Ba3Cr2WO9 (P63/mmc): theory against experiment

Lattice constant c. Calculations give 14.25 Å with PBE+U. Measurements give 14.3 Å (hexagonal BaTiO3 type).

Lattice constant a. Calculations give 5.783 Å with PBE+U. In the lab it is 5.75 Å (hexagonal BaTiO3 type).